Computed values

In the lab, MgGeO3 (phase not stated) shows a formation enthalpy of -2.5046 eV/atom (298 K). When perovskite magnesium metagermanate (Pnma) is calculated with MACE-MPA-0 (machine-learned potential), the formation energy is -2.18 eV per atom.
We ran r²SCAN on Rb4ZnCdGeSn (Cm) and found that its formation energy is -0.22 eV per atom.
We ran r²SCAN on monoclinic Fe<sub>5</sub>Co<sub>2</sub> (C2/m) (remark: doubtful: it includes the strain energy of another functional's geometry) and found that its formation energy is -0.11 eV per atom.
We ran HSE06 on rhombohedral BaZn<sub>2</sub>Si (R3m) and found that its formation energy is -0.18 eV per atom.
We ran SevenNet-0 (machine-learned potential) on hexagonal Ta<sub>2</sub>Sn (P6<sub>3</sub>/mmc) and found that its formation energy is 0.04 eV per atom.
We ran rMS-RPBEl on monoclinic AuSbTe (C2/c) (remark: doubtful: it includes the strain energy of another functional's geometry) and found that its formation energy is -0.15 eV per atom.
When trigonal SrMgZn<sub>2</sub>In<sub>2</sub> (P-3m1) is calculated with MS1, the formation energy is -0.28 eV per atom.
When orthorhombic Ba<sub>2</sub>IrCuAl<sub>4</sub> (Amm2) is calculated with PET-OMat-S (machine-learned potential), the formation energy is -0.42 eV per atom.
When hexagonal LaZnSb (P6<sub>3</sub>/mmc) is calculated with mBEEF (remark: doubtful: it includes the strain energy of another functional's geometry), the formation energy is -0.80 eV per atom.
When monoclinic Sc<sub>2</sub>Ga<sub>2</sub>SnO<sub>8</sub> (C2/m) is calculated with r²SCAN, the formation energy is -2.63 eV per atom.
When orthorhombic sodium antimonate (Cmcm) is calculated with WC (remark: doubtful: it includes the strain energy of another functional's geometry), the formation energy is -1.60 eV per atom.
We ran SevenNet-0 (machine-learned potential) on orthorhombic MoAg (Pmma) and found that its formation energy is 0.43 eV per atom.